Simulation summary

ZnMe2 adsorbed on bare W(110), adsorbed without dissociation, 0.88/nm² by r2SCAN+rVV10 (remark: at best metastable, as a reacted form is lower in r2SCAN+rVV10) → d_min(Zn_ads-W_surf) 2.57 angstrom, d_min(C_ads-W_surf) 2.73 angstrom, maximum change in Zn–C bond length upon adsorption 0.077 angstrom